Simulation summary

Co<sub>4</sub>TiAl<sub>3</sub> in Im-3m | GGA-PBE | energy of formation -0.57 eV per atom